Computed values

At the HSE06 level, Zr(Ti) in Pb₂TiNbO₆ (P4/mmm) (1 in 4) shows a density of states within about 0.4 eV of the Fermi energy of 0.246 states/eV per atom.